Computed values

r2SCAN meta-GGA gives Ru on Zr's site in amorphous Ru50Zr50 (mean over sites) (remark: this method missed its lab check; a learned potential made the glass; only 1 site gave a value; sites were chosen for an easy hop of the host's atom) a ΔE$_a$ vs Zr self-diffusion, vacancy hop (barrier difference − binding) of 0.44 eV.

RPBE on r2SCAN geometries gives Cu substituting for Zr in amorphous Zr$_{41}$Si$_{11}$N$_{48}$ (averaged over sites) (remark: not checked against measurements; a learned potential made the glass; other atoms move most in some hops; some hops don't start from their lowest state; some hops differ from the host atom's; only 2 sites gave a value; sites were chosen for an easy hop of the host's atom) a ΔE$_a$ vs Zr self-diffusion, vacancy hop (barrier difference − binding) of -1.37 eV.